(010) monoclinic Ga2Te3 surface in Cc by the study of adsorption in HSE06+D4 (starting from r²SCAN's structures) (remark: at this coverage) -> HSE06+D4 adsorption energy of hydrogen 0.48 eV
(11-22) hexagonal Zr5Sb3S surface in P63/mcm by the study of adsorption in HSE06+D4 (starting from r²SCAN's structures) -> HSE06+D4 adsorption energy of hydrogen -1.10 eV
ZrTa2N in P4/nmm, (001) surface by the study of adsorption in HSE06+D4 (starting from r²SCAN's structures) -> HSE06+D4 adsorption energy of hydrogen 0.09 eV
(10-13) trigonal Hf3Sc2N4 surface in P-3m1 by the study of adsorption in HSE06+D4 (starting from r²SCAN's structures) -> HSE06+D4 adsorption energy of hydrogen -1.71 eV
(001) orthorhombic Cu3PdSr4 surface in Pmm2 by the study of adsorption in HSE06+D4 (starting from r²SCAN's structures) (remark: on one of two sides that nearly tie) -> HSE06+D4 adsorption energy of hydrogen -0.22 eV, adsorption energy E_ads of CO calculated using HSE06 with the D4 dispersion correction -0.77 eV, E_ads(H) − E_ads(CO) (HSE06+D4) 0.55 eV
(10-11) beta-Nb2C surface by the study of adsorption in HSE06+D4 (starting from r²SCAN's structures) -> HSE06+D4 adsorption energy of hydrogen -1.05 eV
polydymite (Ni3S4), (100) facet by the study of adsorption in HSE06+D4 (starting from r²SCAN's structures) -> HSE06+D4 adsorption energy of hydrogen -0.59 eV, adsorption energy E_ads of CO calculated using HSE06 with the D4 dispersion correction -0.23 eV, E_ads(H) − E_ads(CO) (HSE06+D4) -0.36 eV
(11-21) hexagonal Zr3O surface in P6322 by the study of adsorption in HSE06+D4 (starting from r²SCAN's structures) (remark: on one of two sides that nearly tie) -> HSE06+D4 adsorption energy of hydrogen -1.42 eV
(103) orthorhombic Zr2ScN3 surface in Immm by the study of adsorption in HSE06+D4 (starting from r²SCAN's structures) -> HSE06+D4 adsorption energy of hydrogen -0.25 eV, HSE06+D4 adsorption energy of chlorine -2.49 eV, HSE06-D4 adsorption energy of H relative to that of Cl 2.24 eV
Rh2HfSn in I4/mmm, (112) surface by the study of adsorption in HSE06+D4 (starting from r²SCAN's structures) -> HSE06+D4 adsorption energy of hydrogen -0.63 eV, HSE06+D4 adsorption energy of sulfur -1.94 eV, HSE06-D4 adsorption energy of H relative to that of S 1.31 eV
(010) orthorhombic InSbSe3 surface in Cmc21 by the study of adsorption in HSE06+D4 (starting from r²SCAN+rVV10's structures) (remark: at this coverage) -> HSE06+D4 adsorption energy of hydrogen 1.26 eV
(010) monoclinic HgAg4Ge2S7 surface in Cc by the study of adsorption in HSE06+D4 (starting from r²SCAN+rVV10's structures) -> HSE06+D4 adsorption energy of hydrogen -0.64 eV